Task: estimate the r2SCAN meta-GGA result for SnGeTe2 [Pmc21].
Answer: net spin moment 0.00 μ_B/atom

Q: What does r2SCAN meta-GGA give for Ca2SnO4 [Pbam]?
A: The net spin moment is 0.00 μ_B/atom.

Task: estimate the r2SCAN meta-GGA result for SrLaOs2Ir2Si4 [C222].
Answer: net spin moment 0.00 μ_B/atom

Task: estimate the r2SCAN+U result for BiFeO3 [Pna21].
Answer: net spin moment 0.00 μ_B/atom
In experiments on BiFeO3 (perovskite), the saturation moment per atom is 0.01 μB (in a saturating field, 5 K, weak ferromagnetism of canted antiferromagnet, epitaxial film, SQUID magnetometry).

Q: What does r2SCAN+D4 give for NbSI3 [C2]?
A: The net spin moment is 0.00 μ_B/atom.

Q: What does r2SCAN meta-GGA give for Co3TiO8 [P21/c] (remark: the magnetic order is undecided)?
A: The net spin moment is 0.25 μ_B/atom.

Q: What does r2SCAN+rVV10 give for BPH4 [Amm2]?
A: The net spin moment is 0.00 μ_B/atom.

Q: What does DFT (PBEsol) give for BeAl3 [Pm-3m]?
A: The net spin moment is 0.00 μ_B/atom.